DFT results

Compound	Space group	Functional	Volume [A^3/atom]
Ag2TiSnO6	#5	r²SCAN+rVV10	14.6
Ag2GaBO4	R-3m	r2SCAN	12.7